Simulation summary

Within r²SCAN, InTaO4 (C2/m) (300 K) is found to have a median speed of the phonons responsible for heat conduction along the easiest heat-flow direction of 2.3 km s⁻¹ and a median phonon scattering time for heat-carrying modes in the direction of best heat conduction of 8.5 ps.
Within r2SCAN+U and HSE06, PbMn(SO4)2 (P4_32_12) (remark: signs depend on the cell's orientation) is found to have a piezo coefficient d14 of 3.4 pC/N.